DFT results

crystal  system  functional  remark  isotropic ¹⁴N hyperfine coupling a [MHz]  axial ¹⁴N hyperfine coupling b (A∥ = a + 2b) [MHz]  quadrupole coupling eQVzz/h of ¹⁴N [MHz]  field-gradient asymmetry η  net spin on the atom (in its Voronoi cell) [electrons]  net s spin on the atom (in its PAW sphere) [electrons]
beta-Si<sub>3</sub>N<sub>4</sub>  carbon–phosphorus defect pair (C<sub>N</sub>–P<sub>Si</sub>), charge -1, spin 1/2, on the N site with 3 Si at a mean 1.74 Å, about Cs symmetry, nucleus: N with 1 P at 1.73 Å and 2 Si at 1.73 to 1.75 Å, 1.73 Å from the atom with the most spin  HSE06  this charge is never the stable one  10.3  0.71  -2.84  0.66  0.020  0.003